crystal, space group, system, theory, remark, result
ScTiPt2, P4/mmm, on the lattice of ScTiNi2, r2SCAN+rVV10, -, electronic DOS in a window of about ±0.2 eV centered on the Fermi energy 0.942 states/eV per atom; average Fermi velocity 4.655 10⁵ m/s
Ba₂Ca₃Ge, R3̄m, -, DFT-PBEsol, "doubtful: the average over energy may be far from the value at the Fermi level itself, and can even change the other way", electronic DOS in a window of about ±0.2 eV centered on the Fermi energy 1.018 states/eV per atom